ordered Mg0.2Zn0.8Se0.4Te0.6 (R3m) was studied in MACE-MPA-0 (machine-learned potential), where its G_H equals 18.70 GPa, its Young's modulus E in the Hill approximation equals 49.28 GPa, its elastic stiffness constant C11 equals 74.93 GPa, its elastic stiffness constant C12 equals 32.02 GPa, its elastic stiffness constant C13 equals 26.53 GPa and its elastic stiffness constant C33 equals 86.07 GPa.

Ga1 Ge4 La4 Sn1 (P4/m) was studied in PET-OMat-S (machine-learned potential), where its G_H equals 25.07 GPa, its Young's modulus E in the Hill approximation equals 65.59 GPa, its elastic stiffness constant C11 equals 67.08 GPa, its elastic stiffness constant C12 equals 42.97 GPa, its elastic stiffness constant C13 equals 51.07 GPa and its elastic stiffness constant C33 equals 108.2 GPa.